## K2CuVS4 (#70), (1 0 0) facet, 4.0 Å thick film
HSEsol results
ionization energy: 4.7 eV

## HgGeS, slab model of the (11-20) surface, around 9 angstroms thick, outermost germanium swapped out for tin
SOGGA results
ionization energy: 4.5 eV

## Al2GeO5 (Cmcm), (001) surface, 4.7 Å film
SCAN results
ionization energy: 5.9 eV

## In2GaNSb2 (#156), (11-20) facet, 8.2 Å thick film
PBEsol results
ionization energy: 4.6 eV

## ordered Mg0.5Cd0.5O (#59), (0 1 0) facet, 9.0 Å thick film
HSE06 results
ionization energy: 5.7 eV

## Fr2NiCl6 (#225), (1 1 0) facet, 3.6 Å thick film
HSE06 results
ionization energy: 7.3 eV

## potassium hexafluoroiridate(V) (KIrF6) (#166), (11-20) facet, 7.6 Å thick film
r2SCAN results
ionization energy: 7.4 eV

## Ba4SnF10 (#87), (1 0 1) facet, 10.3 Å thick film
GAM results
ionization energy: 4.9 eV

## Pb3Zn2S2Te3 (#8), (0 1 0) facet, 4.1 Å thick film
r2SCAN results
ionization energy: 5.3 eV

## SnHgSe2 (#160), atomically thin sheet, 1L nanosheet
HISS results
remark: doubtful
ionization energy: 5.3 eV

## Rb2PBr5, (100) film, about 12 Å thick (on the ordered crystal's own axes), with Cl for the outermost Br
HSE12s results
ionization energy: 6.1 eV

## Y2CF2 (#164), (11-20) facet, 5.4 Å thick film
PBEsol results
ionization energy: 3.0 eV